DFT results

alpha-gallium arsenate in P3_121 was studied in PBE, where its formation energy per atom equals -1.47 eV atom⁻¹. Experiment gives it a formation enthalpy of -240.6 kcal/mol (298 K). WMoSe2Te2 in P3m1 (at a pressure of 3 GPa) was studied in LDA, where its volume equals 20.4 A^3/atom. Within r2SCAN, PtP2 in C2/c (on the lattice of NiP2) (remark: doubtful) is found to have a calculated lowest direct band-gap energy E_dir of 0.274 eV. Within RPBE, α-cristobalite silica in P4_12_12 (remark: doubtful: it includes the strain energy of another functional's geometry) is found to have a formation energy per atom of -2.66 eV atom⁻¹. Experiment gives it a formation enthalpy of -907.8 kJ/mol (alpha cristobalite, 298 K).